Computed values

Calculations on the BaPd₂Au (11-20) surface [R-3m, no. 166] (11.6 Å thick film) with v2-sregTM yield a workfunction of 3.64 eV. With PBEsol, we obtain for the ZrNi₂Al₅ (100) surface [I4/mmm, no. 139] (10.0 Å thick film) a workfunction of 4.42 eV. Calculations on the Ba₂Pt₆SiAs (11-20) surface [R-3m, no. 166] (6.7 Å thick film) with PBEsol yield a workfunction of 4.42 eV. Calculations on a film with its surfaces parallel to the (11-20) planes of ruthenium monoboride (≈7 Å thick, Ru → Os substitution at the outermost Ru sites) with MS1 yield a workfunction of 4.83 eV. Calculations on a film with its surfaces parallel to the (100) planes of Sc₂Te (≈8 Å thick, Sc → Al substitution at the outermost Sc sites) with PBEsol yield a workfunction of 3.52 eV. With r2SCAN, we obtain for the (001) surface of Ta2Ru [I4/mmm] (9.7 Å film) a workfunction of 4.26 eV. With r²SCAN+SOC, we obtain for the MgLaCu₂Ga₂ (11-20) surface [P-3m1, no. 164] (8.5 Å thick film) a workfunction of 3.82 eV. With r2SCAN, we obtain for the CuAuSn (110) surface [F-43m, no. 216] (6.4 Å thick film) a workfunction of 4.49 eV. With HSE06, we obtain for the Zr₄FeAg (101) surface [P4/mcc, no. 124] (8.4 Å thick film) a workfunction of 3.41 eV. With PBEsol, we obtain for the (100) surface of ZrMnPt2 [I4/mmm] (8.0 Å film) a workfunction of 4.32 eV. Calculations on the Hf₅Fe₄Al (110) surface [P4/mmm, no. 123] (8.8 Å thick film) with PBEsol yield a workfunction of 4.36 eV. Calculations on the Ti₆CSb₂ (111) surface [Fm-3m, no. 225] (9.6 Å thick film) with LDA yield a workfunction of 3.81 eV.